Computed values

TbFeO$_3$ (terbium orthoferrite) (Pnma) by r2SCAN+U → electron mass (along a) 2.1 m_e, electron mass (along c) 5.4 m_e, electron mass (along b) 6.7 m_e
AuAmBr$_6$ (C2/m) by r2SCAN+rVV10 → electron mass (along b) 0.57 m_e, electron mass (at 19° from the normal to the bc plane) 35 m_e